Computed values

## Si2N2O [Cmc21], F on O's site next to a vacancy of N, charge -1, spin 1/2, about C1 symmetry, nucleus: Si with 1 O at 1.63 Å and 3 N at 1.72 to 1.73 Å, 2.99 Å from the atom with the most spin
hybrid DFT (HSE06) results
remark: the isotropic part lacks core polarization
weakest principal silicon-29 hyperfine coupling: -30.9 MHz
middle principal silicon-29 HFC value by magnitude: -31.0 MHz
²⁹Si HF tensor principal value A_ii (largest in magnitude): -36.9 MHz

## beta-Si3N4 [P6_3/m], N vacancy defect, charge -2, spin 1/2, on the N site with 3 Si at a mean 1.74 Å, about Cs symmetry, nucleus: Si with 4 N at 1.71 to 1.75 Å, 5.19 Å from the atom with the most spin, mean of 2 alike
hybrid DFT (HSE06) results
remark: the isotropic part lacks core polarization
weakest principal silicon-29 hyperfine coupling: -53.3 MHz
middle principal silicon-29 HFC value by magnitude: -53.5 MHz
²⁹Si HF tensor principal value A_ii (largest in magnitude): -61.2 MHz

## Si-I, substitutional Ge dopant paired with Cr at an interstitial site, charge +1, spin 5/2, about C2v symmetry, nucleus: Si with 4 Si at 2.35 to 2.36 Å, 4.53 Å from the atom with the most spin, mean of 4 alike
hybrid DFT (HSE06) results
remark: the isotropic part lacks core polarization
weakest principal silicon-29 hyperfine coupling: -2.01 MHz
middle principal silicon-29 HFC value by magnitude: -2.14 MHz
²⁹Si HF tensor principal value A_ii (largest in magnitude): -2.68 MHz

## α-quartz SiO2, O vacancy defect, charge -1, spin 1/2, about C1 symmetry, nucleus: Si with 3 O at 1.67 to 1.70 Å and 1 Si at 2.43 Å, with the most spin
hybrid DFT (HSE06) results
remark: a lower, rearranged state exists; the isotropic part lacks core polarization
weakest principal silicon-29 hyperfine coupling: -622 MHz
middle principal silicon-29 HFC value by magnitude: -635 MHz
²⁹Si HF tensor principal value A_ii (largest in magnitude): -723 MHz

## 4H-SiC, C-site F paired with a C vacancy defect, 4H polytype, charge +2, spin 1/2, on the quasi-cubic site of C and the quasi-cubic site of C, about C1 symmetry, nucleus: Si with 3 C at 1.87 to 1.90 Å and 1 Si at 2.65 Å, with the most spin
hybrid DFT (HSE06) results
remark: the isotropic part lacks core polarization
weakest principal silicon-29 hyperfine coupling: -212 MHz
middle principal silicon-29 HFC value by magnitude: -215 MHz
²⁹Si HF tensor principal value A_ii (largest in magnitude): -316 MHz

## zinc-blende Si0.5Ge0.5, Ge vacancy defect paired with F at an interstitial site, an ordered alloy, charge -2, spin 1/2, about Cs symmetry, nucleus: Si with 4 Ge at 2.40 to 2.42 Å, 6.27 Å from the atom with the most spin, mean of 2 alike
hybrid DFT (HSE06) results
remark: the isotropic part lacks core polarization
weakest principal silicon-29 hyperfine coupling: -11.1 MHz
middle principal silicon-29 HFC value by magnitude: -11.4 MHz
²⁹Si HF tensor principal value A_ii (largest in magnitude): -17.8 MHz

## bixbyite In2O3 [Ia-3], In-site Si paired with an O self-interstitial, charge 0, spin 1/2, on the In site with 6 O at a mean 2.19 Å, about C1 symmetry, nucleus: Si with 4 O at 1.62 to 1.68 Å, part of the defect, 3.49 Å from the atom with the most spin
hybrid DFT (HSE06) results
remark: this charge is never the stable one; the isotropic part lacks core polarization
weakest principal silicon-29 hyperfine coupling: -4.08 MHz
middle principal silicon-29 HFC value by magnitude: -4.70 MHz
²⁹Si HF tensor principal value A_ii (largest in magnitude): -15.3 MHz